First-principles data

## Ba16NbP7O24N8 [Cm]
r2SCANh results
magnetization M: 0.0 μB per atom

## 2H-YCuO2 [P63/mmc]
HSE06 hybrid DFT results
magnetization M: 0.0 μB per atom

## cobalt arsenide sulfide [P213]
r2SCAN meta-GGA results
magnetization M: 0.0 μB per atom

## Rb2GeSe3 [C2/m]
r2SCAN+rVV10 results
magnetization M: 0.0 μB per atom

## Ca2In [Pnma]
DFT (PBEsol) results
magnetization M: 0.0 μB per atom

## Mg2CdZnO4 [Pmn21]
r2SCAN meta-GGA results
magnetization M: 0.0 μB per atom

## MgNbPt2 [Fm-3m]
r2SCAN meta-GGA results
magnetization M: 0.0 μB per atom

## NiAs-type PtPb
r2SCAN meta-GGA results
magnetization M: 0.0 μB per atom